Simulation summary

LAK on r2SCAN geometries run on low-density non-crystalline InGaZnO4 (mass density 5.53 g/cm³), In atom (neighbours O at 2.01, 2.06, 2.07 and 2.13 Å; nearest metal In at 3.18 Å; 3.41 Å from the defect) at an O vacancy (charge +1; the missing O was bonded to 1 In, 1 Ga and 1 Zn; nearest metals In at 2.3 Å, Zn at 2.3 Å, Ga at 2.6 Å, Zn at 3.2 Å and Zn at 3.4 Å) (remark: not checked against measurements; a learned potential made the glass; it may ionize in a larger cell; the isotropic part lacks core polarization) finished: isotropic part of the ¹¹⁵In hyperfine tensor = 103 MHz, smallest-magnitude eigenvalue of the In-115 hyperfine matrix = 101 MHz, ¹¹⁵In A-tensor principal value (middle by absolute value) = 103 MHz, ¹¹⁵In hyperfine coupling tensor principal component (largest in magnitude) = 106 MHz